r2SCAN+rVV10 run on CaCu2F12 (space group P-4m2) finished: calculated electronic band gap of a single layer = 0.91 eV
DFT-HSE06 run on PtNi₂Se₆ (space group C2/m) finished: calculated electronic band gap of a single layer = 0.81 eV
DFT-HSE06 run on SrAsSe₂F (space group P4/nmm) finished: calculated electronic band gap of a single layer = 0.41 eV
DFT-HSE06 run on Mg3(TeO3)2Cl2 (space group C2/m) finished: calculated electronic band gap of a single layer = 5.47 eV
r2SCAN+rVV10 run on NbSeS (space group R3m) finished: calculated electronic band gap of a single layer = 0.31 eV, calculated minimum vertical band gap of the free-standing layer = 0.41 eV
DFT-HSE06 run on iron oxybromide (space group Pmmn) finished: calculated electronic band gap of a single layer = 2.33 eV
r2SCAN+rVV10 run on RbKFe2P2 (space group P4mm) finished: calculated electronic band gap of a single layer = 0.00 eV
DFT-HSE06 run on As2O3 (space group P21), layer: kind 2 of 2 finished: calculated electronic band gap of a single layer = 5.19 eV
r2SCAN+rVV10 run on IrPt₃Te₈ (space group C2/m) finished: calculated electronic band gap of a single layer = 0.00 eV
r2SCAN+rVV10 run on La2Te5 (space group Cmcm) finished: calculated electronic band gap of a single layer = 0.00 eV
DFT-HSE06 run on NiPS3 (space group R-3) finished: calculated electronic band gap of a single layer = 3.05 eV
DFT-HSE06 run on C₁₈H₁₂N₂O₄Zn (space group P-1) finished: calculated electronic band gap of a single layer = 3.83 eV